Within PBEsol, Pb2LaNbO6 in Pmm2 (-3% [001] uniaxial strain) is found to have a longest Pb bond length in the first coordination shell of 2.780 Å and an average strain perpendicular to the loading direction of 0.693 %.